First-principles data

When a substitutional Zr impurity at the Ba site (4-fold site) in palmierite-type Ba₃Nb₂O₈ (1 in 6) is calculated with vdW-DF (remark: doubtful: the moment doesn't fit the electron count, so bands are partly filled on this k-mesh), the calculated widest gap in the density of states around EF is 3.209 eV and the calculated gap between the highest occupied and lowest unoccupied levels is 0.000 eV. We ran DFT (r2SCAN) on K₂PdS₂(010) in Cmc2₁, orthorhombic (11.5 Å film) and found that its electron affinity χ is 2.76 eV. We ran r2SCAN+D3(BJ)-ATM+SOC on a neutral vacant Ba site (site 1 of 2) in Ba₃Hf₂O₉Sc in P-3m1, trigonal (30-atom cell) and found that its electronic DOS in a window of about ±0.4 eV centered on the Fermi energy is 0.792 states/eV per atom. We ran DFT (r2SCAN) on In₂N₆Sc₃Y in Amm2, orthorhombic and found that its calculated widest gap in the density of states around EF is 1.216 eV and its calculated gap between the highest occupied and lowest unoccupied levels is 1.216 eV. In the lab, GeSe2 (amorphous) shows an optical gap of 2.25 eV. When GeSe₂ in C2/m, monoclinic is calculated with TM, the calculated widest gap in the density of states around EF is 1.113 eV and the calculated gap between the highest occupied and lowest unoccupied levels is 1.113 eV. We ran r2SCAN+rVV10 on neutral antisite Ru on the Se sublattice (site 1 of 4) in RuSe₈Ta₃ in Cm, monoclinic (24-atom cell, from the pure elements) and found that its E_f is 4.18 eV. We ran HSE12s on neutral antisite Ti on the In sublattice in InRhRuTi in F-43m, cubic (32-atom cell) and found that its electronic DOS in a window of about ±0.4 eV centered on the Fermi energy is 0.344 states/eV per atom. We ran HSE12 on Al3NiPt in P3m1 and found that its electronic DOS in a window of about ±0.4 eV centered on the Fermi energy is 0.172 states/eV per atom and its E_mix (ref. Al₃Ni₂ and Al₃Pt₂, both P-3m1) is 11.18 meV/atom. We ran hybrid DFT (HSE06) on a (001) film of Ni5GeAs2 (about 11 Å thick (on the ordered crystal's own axes), with P for the outermost As) and found that its calculated energy band gap is 0.00 eV. We ran DFT-LDA on a sheet of AlNaP₂Se₆ in C2, monoclinic (3 layers) and found that its IP is 6.23 eV. When a substitutional Mn impurity at the Si site (site 2 of 2) in pseudowollastonite-type O₃SiSr (1 in 6) is calculated with hybrid DFT (HSE06), the energy of substitution is 5.17 eV. We ran DFT (PBEsol) on Cu₂LaNi in R3m, rhombohedral and found that its electronic DOS in a window of about ±0.4 eV centered on the Fermi energy is 0.590 states/eV per atom. We ran DFT (PBEsol) on ordered K₀.₅Na₀.₅Li₂AgI₄ in Cm, monoclinic and found that its ρ is 3.795 g/cm3, its average nearest-neighbour interatomic distance is 2.802 Å, its unit cell dimension a is 12.68 Å, its b is 9.551 Å, its lattice constant c is 9.543 Å and its β (conventional cell) is 90.40 degrees. When a neutral vacant Ca site in isokite (CaFMgO₄P) (32-atom cell) is calculated with hybrid DFT (HSE06), the calculated widest gap in the density of states around EF is 6.452 eV, the calculated gap between the highest occupied and lowest unoccupied levels is 0.694 eV, the net spin magnetic moment per cell is 2 μ_B and the largest local magnetic moment (spin contribution) is 0.388 μ_B. When GeO₈Ti₂Zr in C222, orthorhombic is calculated with DFT (PBEsol), the calculated widest gap in the density of states around EF is 2.423 eV and the calculated gap between the highest occupied and lowest unoccupied levels is 2.423 eV. We ran DFT (PBEsol) on neutral antisite Ge on the Sn sublattice (next to 4 Ge) in ordered Sn₀.₂₅Si₀.₂₅Ge₀.₅ in Amm2, orthorhombic (32-atom cell, from the pure elements) and found that its E_f is -0.03 eV.